Task: estimate the HSE06-D3//r2SCAN+rVV10 result for CF3COOH on amorphous SiO2 bearing 4.1 nm⁻² F (adsorbed without dissociation, 0.69/nm²) (remark: not checked against measurements; one small patch, and a learned potential made the glass; the surface is metastable, as it has a lower form).
Answer: adsorption energy (negative if bound) -0.52 eV